Relaxed structures from a DFT study of B on Si's site at the C core of the Lomer edge dislocation in SiC (F-43m)

They can include metastable forms and reference structures, such as a clean host or a free molecule. Learned potentials proposed many of the starting structures, and made any amorphous part.

The defect in the dipole's cell (BC280Si279, charge +1), relaxed in r2SCAN:
560
Lattice="15.3561 -15.482 -1.5404 15.3562 15.482 1.5401 0 0 12.3218" pbc="T T T"
Si 15.286 -13.821 -0.003
C 13.87 -12.662 -0.005
C 16.949 -12.728 -0.002
Si 15.742 -9.4 -0.003
Si 18.823 -9.446 -0.001
Si 12.735 -9.318 -0.006
Si 9.732 -9.194 -0.005
C 20.429 -8.356 0
C 14.273 -8.266 -0.004
C 17.309 -8.308 -0.002
C 8.189 -8.189 -0.002
C 11.272 -8.202 -0.004
Si 6.649 -5.157 0
Si 9.726 -5.156 -0.002
Si 12.735 -5.068 -0.002
Si 15.73 -4.989 -0.001
Si 18.817 -4.953 -0.001
Si 21.965 -4.885 0.001
Si 25.122 -4.883 0.001
C 8.188 -4.174 -0.001
C 5.178 -4.056 0
C 11.197 -4.056 -0.002
C 14.165 -3.904 -0.001
C 17.215 -3.861 0
C 20.339 -3.794 0
C 26.746 -3.789 0
C 23.544 -3.692 0.002
Si 7.037 -1.036 -0.001
Si 9.338 -1.036 -0.001
Si 4.175 -0.676 0
Si 12.201 -0.676 -0.001
Si 1.123 -0.582 -0.001
Si 15.256 -0.583 0
Si 18.366 -0.518 0.002
Si 28.738 -0.516 -0.006
Si 21.576 -0.368 0.006
Si 25.565 -0.311 0.025
C 24.405 1.169 0.128
B 24.861 2.376 1.169
C 15.049 -14.908 1.537
Si 14.057 -11.572 1.531
Si 17.112 -11.635 1.537
C 18.752 -10.564 1.539
C 15.651 -10.496 1.536
C 12.655 -10.392 1.521
Si 8.188 -7.176 1.54
Si 11.273 -7.181 1.537
Si 14.285 -7.196 1.536
Si 17.321 -7.196 1.538
Si 20.432 -7.208 1.54
Si 23.543 -7.212 1.541
C 6.641 -6.173 1.54
C 9.735 -6.173 1.539
C 12.778 -6.115 1.537
C 15.786 -6.083 1.538
C 18.865 -6.078 1.54
C 21.987 -6.038 1.541
Si 8.187 -3.171 1.54
Si 5.25 -3.013 1.54
Si 11.124 -3.013 1.539
Si 14.041 -2.82 1.539
Si 17.094 -2.76 1.54
Si 20.249 -2.677 1.538
Si 26.835 -2.668 1.536
Si 23.544 -2.545 1.541
C 6.77 -2.046 1.54
C 9.603 -2.046 1.539
C 3.927 -1.757 1.54
C 12.447 -1.757 1.539
C 15.467 -1.67 1.54
C 18.562 -1.613 1.542
C 28.524 -1.611 1.535
C 21.772 -1.488 1.54
C 25.312 -1.472 1.534
Si 6.228 1.435 1.54
Si 10.144 1.435 1.54
Si 3.035 1.597 1.539
Si 13.335 1.597 1.54
Si 16.432 1.659 1.541
Si 19.467 1.747 1.545
Si 27.581 1.752 1.516
Si 22.341 2.092 1.547
C 8.187 2.409 1.54
C 4.77 2.654 1.539
C 11.601 2.655 1.54
C 14.775 2.754 1.541
C 17.842 2.821 1.543
C 26.268 3.001 1.48
C 23.664 3.265 1.541
Si 6.62 5.942 1.54
Si 9.754 5.942 1.54
Si 12.907 6.037 1.541
Si 15.989 6.082 1.542
Si 18.999 6.162 1.545
Si 22.008 6.28 1.545
C 8.187 7.108 1.541
C 11.301 7.127 1.54
C 14.422 7.175 1.541
C 17.46 7.215 1.542
C 20.466 7.273 1.543
Si 18.997 10.412 1.541
Si 12.912 10.533 1.54
Si 16 10.493 1.54
C 14.515 11.622 1.539
C 17.566 11.576 1.54
C 20.761 3.019 1.569
Si 26.448 4.082 3.031
Si 15.306 -13.823 3.077
C 13.903 -12.659 3.075
C 16.959 -12.728 3.078
Si 15.741 -9.401 3.075
Si 18.823 -9.446 3.079
Si 12.729 -9.326 3.065
Si 9.732 -9.199 3.077
C 20.429 -8.356 3.08
C 14.269 -8.271 3.072
C 17.308 -8.308 3.078
C 8.189 -8.194 3.078
C 11.27 -8.205 3.076
Si 6.649 -5.157 3.08
Si 9.726 -5.157 3.079
Si 12.734 -5.068 3.078
Si 15.729 -4.99 3.078
Si 18.816 -4.953 3.08
Si 21.963 -4.886 3.081
Si 25.122 -4.885 3.081
C 8.187 -4.174 3.08
C 5.177 -4.057 3.08
C 11.197 -4.056 3.079
C 14.165 -3.905 3.079
C 17.214 -3.861 3.08
C 20.337 -3.794 3.081
C 26.747 -3.791 3.078
C 23.543 -3.694 3.081
Si 7.035 -1.036 3.08
Si 9.336 -1.036 3.08
Si 4.171 -0.676 3.08
Si 12.199 -0.676 3.08
Si 1.116 -0.582 3.078
Si 15.251 -0.583 3.081
Si 18.35 -0.521 3.083
Si 28.719 -0.514 3.073
Si 21.509 -0.4 3.076
Si 25.546 -0.382 3.063
C 5.891 0.377 3.08
C 10.48 0.378 3.08
C 2.788 0.514 3.079
C 13.581 0.515 3.08
C 16.671 0.574 3.082
C 19.77 0.662 3.086
C 27.29 0.668 3.069
Si 8.186 3.575 3.08
Si 4.901 3.759 3.079
Si 11.471 3.76 3.08
Si 14.614 3.848 3.081
Si 17.666 3.914 3.082
Si 20.62 4.1 3.089
Si 23.574 4.283 3.064
C 6.593 4.781 3.08
C 9.78 4.781 3.08
C 12.976 4.919 3.081
C 16.075 4.988 3.081
C 19.065 5.102 3.083
C 22.033 5.253 3.072
C 25.078 5.28 3.076
Si 11.298 8.275 3.081
Si 14.408 8.287 3.08
Si 17.446 8.286 3.082
Si 20.461 8.298 3.081
C 9.743 9.445 3.081
C 12.865 9.406 3.08
C 15.945 9.399 3.081
C 18.955 9.364 3.081
Si 14.635 12.723 3.079
Si 17.689 12.662 3.08
C 16.263 13.812 3.079
C 22.775 0.992 3.178
C 24.207 0.898 3.311
C 15.059 -14.908 4.618
Si 14.07 -11.567 4.614
Si 17.119 -11.634 4.618
C 18.755 -10.563 4.619
C 15.659 -10.493 4.617
C 12.674 -10.376 4.61
Si 8.187 -7.179 4.619
Si 11.273 -7.182 4.616
Si 14.284 -7.197 4.614
Si 17.321 -7.196 4.618
Si 20.432 -7.208 4.621
Si 23.543 -7.212 4.621
C 6.64 -6.175 4.62
C 9.734 -6.175 4.618
C 12.778 -6.116 4.617
C 15.785 -6.084 4.617
C 18.864 -6.078 4.62
C 21.987 -6.038 4.622
Si 8.186 -3.171 4.62
Si 5.249 -3.014 4.62
Si 11.123 -3.013 4.619
Si 14.039 -2.82 4.619
Si 17.091 -2.761 4.621
Si 20.244 -2.677 4.624
Si 26.839 -2.675 4.619
Si 23.54 -2.548 4.623
C 6.77 -2.046 4.62
C 9.602 -2.046 4.62
C 3.926 -1.757 4.62
C 12.446 -1.757 4.62
C 15.465 -1.67 4.621
C 18.557 -1.614 4.623
C 28.522 -1.611 4.616
C 21.762 -1.484 4.626
C 25.314 -1.486 4.626
Si 6.23 1.435 4.62
Si 10.142 1.436 4.62
Si 3.041 1.597 4.619
Si 13.329 1.597 4.621
Si 16.417 1.66 4.623
Si 19.434 1.754 4.628
Si 27.64 1.751 4.61
Si 24.826 2.118 4.633
C 8.186 2.409 4.62
C 4.773 2.654 4.62
C 11.598 2.655 4.621
C 14.766 2.756 4.622
C 17.819 2.826 4.623
C 26.38 3.045 4.597
C 20.691 3.053 4.635
C 23.537 3.334 4.621
Si 6.62 5.942 4.62
Si 9.753 5.942 4.621
Si 12.906 6.037 4.621
Si 15.987 6.083 4.621
Si 18.997 6.162 4.623
Si 22.01 6.272 4.616
C 8.187 7.109 4.621
C 11.3 7.127 4.621
C 14.42 7.175 4.621
C 17.458 7.215 4.621
C 20.467 7.269 4.618
Si 18.997 10.412 4.621
Si 12.913 10.531 4.619
Si 16 10.493 4.62
C 14.515 11.622 4.619
C 17.566 11.576 4.62
Si 22.24 2.121 4.659
Si 26.479 4.106 6.145
Si 15.312 -13.821 6.158
C 13.911 -12.654 6.156
C 16.964 -12.726 6.159
Si 15.746 -9.398 6.157
Si 18.825 -9.445 6.16
Si 12.739 -9.316 6.151
Si 9.731 -9.199 6.157
C 20.43 -8.355 6.161
C 14.276 -8.264 6.155
C 17.311 -8.306 6.159
C 8.187 -8.193 6.16
C 11.271 -8.204 6.156
Si 6.648 -5.158 6.16
Si 9.725 -5.158 6.159
Si 12.734 -5.069 6.158
Si 15.729 -4.99 6.159
Si 18.816 -4.953 6.162
Si 21.963 -4.885 6.163
Si 25.121 -4.884 6.163
C 8.186 -4.175 6.159
C 5.177 -4.057 6.16
C 11.197 -4.056 6.159
C 14.164 -3.905 6.159
C 17.213 -3.862 6.161
C 20.337 -3.794 6.164
C 26.746 -3.791 6.162
C 23.541 -3.694 6.164
Si 7.036 -1.037 6.16
Si 9.336 -1.036 6.16
Si 4.174 -0.676 6.16
Si 12.198 -0.676 6.16
Si 1.122 -0.583 6.159
Si 15.249 -0.583 6.161
Si 18.35 -0.518 6.164
Si 28.729 -0.517 6.157
Si 21.533 -0.371 6.165
Si 25.538 -0.374 6.161
C 5.893 0.377 6.16
C 10.479 0.378 6.16
C 2.793 0.514 6.16
C 13.578 0.515 6.161
C 16.666 0.575 6.163
C 19.762 0.671 6.166
C 27.313 0.671 6.154
C 24.32 1.042 6.174
C 22.733 1.055 6.187
Si 8.187 3.575 6.161
Si 4.904 3.76 6.16
Si 11.469 3.76 6.161
Si 14.609 3.849 6.162
Si 17.656 3.917 6.164
Si 20.603 4.109 6.175
Si 23.543 4.303 6.166
C 6.594 4.781 6.161
C 9.779 4.782 6.161
C 12.973 4.92 6.162
C 16.069 4.991 6.162
C 19.052 5.109 6.167
C 22.011 5.272 6.164
C 25.074 5.272 6.157
Si 11.297 8.275 6.162
Si 14.408 8.287 6.161
Si 17.446 8.285 6.162
Si 20.461 8.295 6.16
C 9.743 9.445 6.162
C 12.864 9.406 6.161
C 15.944 9.398 6.161
C 18.955 9.362 6.16
Si 14.635 12.723 6.159
Si 17.689 12.661 6.16
C 16.262 13.812 6.159
C 15.064 -14.907 7.698
Si 14.075 -11.564 7.695
Si 17.122 -11.633 7.699
C 18.757 -10.562 7.7
C 15.662 -10.491 7.698
C 12.68 -10.371 7.691
Si 8.187 -7.177 7.7
Si 11.274 -7.181 7.696
Si 14.286 -7.195 7.697
Si 17.323 -7.195 7.7
Si 20.433 -7.207 7.702
Si 23.543 -7.211 7.703
C 6.64 -6.174 7.701
C 9.734 -6.174 7.699
C 12.778 -6.115 7.698
C 15.787 -6.083 7.699
C 18.866 -6.077 7.702
C 21.988 -6.037 7.703
Si 8.187 -3.171 7.7
Si 5.25 -3.014 7.7
Si 11.124 -3.013 7.699
Si 14.04 -2.82 7.7
Si 17.093 -2.76 7.702
Si 20.251 -2.671 7.704
Si 26.834 -2.668 7.703
Si 23.542 -2.541 7.705
C 6.77 -2.046 7.7
C 9.603 -2.046 7.7
C 3.927 -1.758 7.7
C 12.446 -1.757 7.7
C 15.465 -1.67 7.701
C 18.559 -1.613 7.703
C 28.526 -1.611 7.698
C 21.769 -1.479 7.705
C 25.314 -1.478 7.706
Si 6.232 1.435 7.7
Si 10.142 1.435 7.701
Si 3.045 1.597 7.7
Si 13.328 1.597 7.701
Si 16.417 1.661 7.703
Si 19.435 1.757 7.707
Si 27.65 1.757 7.693
Si 22.251 2.098 7.724
Si 24.833 2.103 7.71
C 8.187 2.408 7.701
C 4.776 2.655 7.7
C 11.598 2.655 7.701
C 14.765 2.756 7.702
C 17.818 2.828 7.704
C 20.699 3.049 7.713
C 26.386 3.049 7.686
C 23.542 3.328 7.704
Si 6.621 5.942 7.701
Si 9.753 5.943 7.702
Si 12.904 6.038 7.702
Si 15.984 6.084 7.703
Si 18.993 6.165 7.708
Si 22.001 6.281 7.704
C 8.187 7.109 7.702
C 11.3 7.128 7.702
C 14.418 7.177 7.702
C 17.455 7.217 7.705
C 20.461 7.275 7.703
Si 18.997 10.41 7.701
Si 12.913 10.531 7.702
Si 16 10.492 7.701
C 14.515 11.622 7.7
C 17.566 11.575 7.7
Si 15.314 -13.821 9.238
C 13.915 -12.653 9.236
C 16.965 -12.726 9.239
Si 15.745 -9.399 9.239
Si 18.825 -9.445 9.241
Si 12.738 -9.314 9.233
Si 9.731 -9.195 9.236
C 20.43 -8.356 9.242
C 14.276 -8.264 9.237
C 17.311 -8.307 9.24
C 8.187 -8.191 9.24
C 11.272 -8.202 9.236
Si 6.649 -5.157 9.241
Si 9.726 -5.157 9.239
Si 12.735 -5.068 9.238
Si 15.731 -4.989 9.24
Si 18.819 -4.951 9.242
Si 21.966 -4.882 9.244
Si 25.121 -4.88 9.244
C 8.187 -4.174 9.24
C 5.177 -4.056 9.241
C 11.197 -4.056 9.239
C 14.165 -3.905 9.24
C 17.215 -3.86 9.242
C 20.34 -3.79 9.244
C 26.743 -3.783 9.247
C 23.545 -3.689 9.246
Si 7.037 -1.037 9.24
Si 9.337 -1.037 9.24
Si 4.176 -0.676 9.241
Si 12.199 -0.676 9.241
Si 1.125 -0.583 9.24
Si 15.251 -0.583 9.242
Si 18.355 -0.517 9.244
Si 28.734 -0.516 9.237
Si 21.546 -0.37 9.247
Si 25.544 -0.365 9.247
C 5.894 0.377 9.241
C 10.48 0.378 9.241
C 2.795 0.515 9.24
C 13.58 0.515 9.241
C 16.669 0.575 9.243
C 19.767 0.671 9.245
C 27.323 0.674 9.234
Si 8.187 3.575 9.241
Si 4.905 3.76 9.241
Si 11.47 3.76 9.242
Si 14.61 3.849 9.243
Si 17.659 3.916 9.245
Si 26.485 4.111 9.225
Si 23.546 4.301 9.242
C 6.595 4.781 9.241
C 9.78 4.782 9.242
C 12.974 4.92 9.242
C 16.071 4.99 9.243
C 19.057 5.105 9.249
C 22.014 5.271 9.246
C 25.076 5.274 9.237
Si 11.297 8.276 9.243
Si 14.407 8.288 9.243
Si 17.446 8.285 9.245
Si 20.46 8.297 9.245
C 9.743 9.447 9.244
C 12.863 9.408 9.244
C 15.944 9.399 9.243
C 18.954 9.363 9.244
Si 14.636 12.723 9.24
Si 17.69 12.66 9.241
C 16.264 13.811 9.24
C 22.739 1.06 9.265
C 24.35 1.061 9.258
Si 20.611 4.103 9.254
C 15.061 -14.907 10.778
Si 14.066 -11.568 10.779
Si 17.116 -11.635 10.78
C 18.754 -10.563 10.781
C 15.656 -10.494 10.779
C 12.676 -10.371 10.775
Si 8.188 -7.175 10.78
Si 11.274 -7.18 10.777
Si 14.286 -7.195 10.779
Si 17.322 -7.195 10.78
Si 20.433 -7.208 10.782
Si 23.544 -7.211 10.782
C 6.641 -6.173 10.782
C 9.735 -6.173 10.779
C 12.779 -6.115 10.779
C 15.787 -6.083 10.78
C 18.866 -6.077 10.781
C 21.988 -6.037 10.783
Si 8.188 -3.171 10.781
Si 5.25 -3.013 10.781
Si 11.125 -3.013 10.78
Si 14.042 -2.82 10.781
Si 17.096 -2.759 10.782
Si 20.255 -2.668 10.785
Si 26.829 -2.655 10.789
Si 23.546 -2.533 10.788
C 6.771 -2.046 10.781
C 9.604 -2.046 10.781
C 3.928 -1.757 10.781
C 12.447 -1.757 10.781
C 15.468 -1.67 10.782
C 18.563 -1.612 10.784
C 28.528 -1.61 10.778
C 21.777 -1.477 10.788
C 25.308 -1.447 10.804
Si 6.232 1.435 10.781
Si 10.143 1.435 10.781
Si 3.046 1.597 10.78
Si 13.331 1.597 10.782
Si 16.423 1.66 10.783
Si 19.445 1.753 10.787
Si 27.657 1.759 10.771
Si 22.269 2.095 10.806
Si 24.852 2.117 10.779
C 8.187 2.408 10.781
C 4.776 2.655 10.781
C 11.6 2.655 10.782
C 14.77 2.755 10.782
C 17.826 2.825 10.784
C 20.713 3.042 10.799
C 26.399 3.058 10.762
C 23.551 3.331 10.784
Si 6.621 5.942 10.782
Si 9.754 5.942 10.782
Si 12.906 6.037 10.783
Si 15.988 6.082 10.784
Si 19 6.159 10.79
Si 22.007 6.277 10.787
C 8.187 7.109 10.782
C 11.301 7.127 10.783
C 14.421 7.175 10.783
C 17.46 7.213 10.787
C 20.465 7.271 10.787
Si 18.997 10.412 10.783
Si 12.91 10.536 10.785
Si 16 10.493 10.782
C 14.515 11.622 10.781
C 17.566 11.576 10.782
C 5.893 0.377 12.321
C 10.482 0.378 12.321
C 2.793 0.515 12.32
C 13.583 0.515 12.322
C 16.677 0.574 12.323
C 19.788 0.667 12.325
C 27.327 0.667 12.306
Si 8.187 3.575 12.322
Si 4.903 3.759 12.321
Si 11.471 3.76 12.322
Si 14.615 3.848 12.323
Si 17.667 3.912 12.326
Si 20.625 4.091 12.34
Si 26.482 4.113 12.3
Si 23.557 4.297 12.324
C 6.594 4.781 12.322
C 9.781 4.781 12.322
C 12.977 4.919 12.323
C 16.077 4.988 12.324
C 19.069 5.097 12.333
C 22.024 5.262 12.334
C 25.078 5.281 12.314
Si 11.297 8.276 12.323
Si 14.408 8.288 12.323
Si 17.446 8.286 12.324
Si 20.461 8.298 12.325
C 9.743 9.446 12.323
C 12.864 9.407 12.322
C 15.945 9.399 12.323
C 18.955 9.364 12.323
Si 14.636 12.723 12.32
Si 17.69 12.661 12.322
C 16.265 13.812 12.321
C 22.803 1.059 12.375
